Computed values

- NiAl (Pm-3m), (4 3 -1) surface, unreconstructed, vicinal to (110): RPBE on rescaled PBEsol geometries (remark: not checked against measurements) work function Φ 4.49 eV
- NH₂/NH-terminated amorphous Si₃N₄ (4.3 NH₂/nm², 4.3 NH/nm²), reaction N-H* + Ru(cymene)(chd) → N-Ru(chd)(cymene·H)* (Ru(cymene)(chd) = (1,3-cyclohexadiene)(p-cymene)ruthenium), lateral cell area: 1.16 nm²: r2SCAN+rVV10 (remark: not checked against measurements; its edge-sharing tetrahedra may be unusually reactive; one patch of a glass that a learned potential made; the slab has a lower form) energy of the adsorbed products relative to the separated reactants 0.37 eV
- Mo(110) (clean surface), H2 adsorbed on a full inhibitor layer of benzaldehyde (bound by benzaldehyde → C7H5O* + ½ H2; 2.0 per nm²), lateral cell area: 1.54 nm²: transition-state theory on r2SCAN+rVV10 (remark: this method missed its lab check on layers' densities and losses) Arrhenius E_des for intact molecular desorption at 250 °C 0.29 eV, log10 of the pre-exponential for desorption of the adsorbed molecule without reaction, in s⁻¹, at 250 °C 15.1, 150 °C rate constant for desorption as the intact molecule, as log10(k/s⁻¹) 11.6, 250 °C rate constant for desorption as the intact molecule, as log10(k/s⁻¹) 12.3, 350 °C rate constant for desorption as the intact molecule, as log10(k/s⁻¹) 12.7, 450 °C rate constant for desorption as the intact molecule, as log10(k/s⁻¹) 13.0
- amorphous WO₃ with 4.1 OH/nm² (model of the native oxide on W), reaction O-H* + Ru(EtCp)2 → O-Ru(EtCp)* + EtCpH (Ru(EtCp)2 = bis(ethylcyclopentadienyl)ruthenium) at a full inhibitor layer of acetic acid (bound by AcOH + OH* → C2H3O2* + H2O; 3.4 per nm²), lateral cell area: 1.46 nm²: rev-vdW-DF2//r2SCAN+rVV10 (remark: not checked against measurements; one patch of a glass that a learned potential made) energy of the adsorbed products relative to the separated reactants 0.60 eV, ΔEr for non-interacting reactants going to non-interacting products 0.81 eV
- gaseous Ru(cyclo[C(CH2CH2)CHCHCHCHCH])(chd), chd: 1,3-cyclohexadiene: ωB97X-D3(BJ) permanent dipole moment 2.19 D
- thermal ALD of PtSi on Si-terminated PtSi(011) (axes b < a < c) from Pt(CH3)2(cod), then SiHCl3, then H2, doses: 10 Pa for 2 s then 100 Pa for 10 s then 100 Pa for 10 s, with 5 s purges, cod: 1,5-cyclooctadiene: a mean-field microkinetic model on RPBE//rev-vdW-DF2 (worse than guessing on published processes) (remark: this model missed its lab check; growth from the precursor alone may be false; the model has no sink for the precursor's carbon, so any that stays limits growth; some by-products' volatility is assumed; no growth of PtSi, with solid C favoured; that may be false, as this functional puts deposition too far uphill; not yet steady) net per-cycle Pt growth at 200 °C 0.00 atoms/nm², net per-cycle Si growth at 200 °C 0.00 atoms/nm², net per-cycle Pt growth at 300 °C 0.0056 atoms/nm², net per-cycle Si growth at 300 °C 0.0064 atoms/nm²
- CCHCHCCCH₂CC(ads) → CCHCHCCCHCC(ads) + H(ads) on the Ir(211) surface: non-spin-polarized r2SCAN+rVV10//rev-vdW-DF2 in VASP (remark: the same calculation in rev-vdW-DF2 missed its lab check; these minima needn't be the lowest) forward barrier height from the neighbouring reactant-side minimum to the transition state 0.774 eV, reverse barrier from the local minimum just after the transition state 0.298 eV
- the reaction SiHCl2* → SiCl2* + H* on Si-terminated TaSi2(10-12): harmonic transition-state theory on RPBE//rev-vdW-DF2 log10(k1/s⁻¹), forward step, T = 200 °C 11.3, log10(k1/s⁻¹), forward step, T = 300 °C 11.7, log10(k1/s⁻¹), forward step, T = 400 °C 11.9, 300 °C reverse rate constant per site at unit coverages, log10(k/s⁻¹) 9.9
- pair of neutral Ni and Pt atoms in vacuum, lowest electronic state identified: scalar-relativistic r2SCAN E(HOMO) at a distance of 0.8 Å -4.92 eV, E(HOMO) at a distance of 0.9 Å -4.76 eV, E(HOMO) at a distance of 1 Å -4.53 eV, E(HOMO) at a distance of 1.1 Å -4.64 eV, E(HOMO) at a distance of 1.2 Å -4.41 eV, E(HOMO) at a distance of 1.3 Å -4.26 eV
- polar orthorhombic (Pca21) Hf0.5Zr0.5O2 with Ca on 3.12% of the cation sites and compensating vacancies on 1.56% of the O sites, (001) film at +1% biaxial strain, one quasi-random Zr16Hf15CaO63 cell, lowest unconstrained path found for polarization reversal in 32 formula units: r2SCAN+rVV10 (remark: not checked against measurements; the path passes a structure below both polar states) switching barrier Eb 27.8 meV per formula unit
- vacant O site near the boundary between non-crystalline HfO₂ and non-crystalline In₃GaZn₂O₈, 2.9 Å into the amorphous In3GaZn2O8 from interface 1, total charge 0, reaction: the O vacancy + H2 → 2 H on its cations: RPBE (remark: one path at one site in one model; the reactants have a lower arrangement; not checked against measurements) barrier for the forward reaction 1.23 eV, reaction energy, ΔE 0.23 eV
- a-InGaZnO (In:Ga:Zn = 1:1:2), O atom (bonded to 1 In and 2 Zn; 2.44 Å from the defect) at an O vacancy holding two H (charge 0; as two H on metals; the missing O was bonded to 1 In and 3 Zn; nearest metals Zn at 1.8 Å, In at 2.1 Å, Zn at 2.1 Å, Zn at 2.6 Å and Zn at 3.5 Å): LAK on r2SCAN geometries (remark: such values missed their lab check; a learned potential made the glass) C_Q (e²qQ/h) of ¹⁷O 4.03 MHz
- a free-standing (-201) film of 8 cation layers cut from β (C2/m) Ga2O3, indexed on a 12.2 × 3.0 × 5.8 Å cell, bare: r2SCAN+rVV10 (remark: the same calculation in HSE06 missed its lab check; the k-mesh can miss a band edge) bulk-referenced ionization potential (average of the two surfaces) 8.34 eV
- Ga₀.₇₅Sc₀.₂₅N with 2.08% cation-site Lu doping in the layered-hexagonal (h-BN-type) phase, layers held planar, zero stress, one Ga₃₅Sc₁₂LuN₄₈ special quasirandom structure (SQS): r2SCAN+rVV10 (remark: not checked against measurements) cell parameter a 3.427 angstrom, unit-cell edge c 4.570 angstrom
- MgO (Fm-3m), vacancy of Mg, charge +2, spin 2, about D4h symmetry, nucleus: Mg with 6 O at 2.06 to 2.13 Å, 2.13 Å from the atom with the most spin, mean of 4 alike: DD-PBE0 on HSE06 geometries (remark: HSE06, which gave the structure, may spread the hole too far) ²⁵Mg quadrupolar coupling constant CQ -3.52 MHz, net unpaired spin inside the atomic Voronoi polyhedron -0.009 electrons
- gaseous Zr(OEt)4⁻, doublet, anion of: tetraethoxozirconium: ωB97X-D3(BJ) (remark: the ion is at best metastable) center-to-ligand d_min(Zr–O) 2.019 angstrom, longest Zr–O distance from the central atom to a ligand 2.041 angstrom, smallest O–Zr–O bond angle 89 degrees, largest O–Zr–O bond angle 151 degrees